First-principles data

third transition state in the aqueous cleavage of the Si-N bond of Si(OSi(OH)3)(OH)2-NHSiH3 (a cluster model of nitride with silica on it) by F⁻, 3 further explicit waters, etchant at 1 mol/L, associative path; at this point: Si-N breaks by ωB97M-V/SMD//B3LYP-D4 -> Wiberg index of the scissile Si–N bond to the leaving group 0.20, IAO atomic charge at the Si centre 1.93 e, IAO charge q(N) of the leaving atom -0.98 e
clean W(110) surface, inhibitor layer of 1-hexyne (bound by BuCCH → C6H9* + ½ H2), 1.48 nm² cell by rev-vdW-DF2//r²SCAN+rVV10 (remark: r2SCAN+rVV10 missed its lab check on layers' densities and losses) -> reaction energy per molecule for raising the grafting density from 0 to 0.7 nm⁻² -3.80 eV, reaction energy per molecule for raising the grafting density from 0.7 to 1.3 nm⁻² -3.92 eV, reaction energy per molecule for raising the grafting density from 1.3 to 2 nm⁻² -3.89 eV, reaction energy per molecule for raising the grafting density from 2 to 2.7 nm⁻² -4.08 eV, reaction energy per molecule for raising the grafting density from 2.7 to 3.4 nm⁻² -3.72 eV, reaction energy per molecule for raising the grafting density from 3.4 to 4 nm⁻² -3.42 eV
Co at the Σ3 (111)[1-10] symmetric tilt grain boundary in fcc Rh, one solute atom per 0.75 nm² by RPBE (remark: only its sign in r2SCAN was checked against measurements) -> Rice-Wang change in work of separation per solute atom, solute at its most stable site on either fracture surface (negative if embrittling) -0.12 eV
wurtzite MgO, stress-free, space group P63/mmc by r²SCAN+rVV10 (remark: not checked against measurements; the wurtzite cell's phonons weren't tested) -> smallest lattice constant 3.472 Å, second-largest lattice parameter 3.472 Å, largest of the lattice constants a, b and c 4.169 Å, volume per formula unit 21.76 Å3, largest deviation of an atom from its ideal position 0.48 Å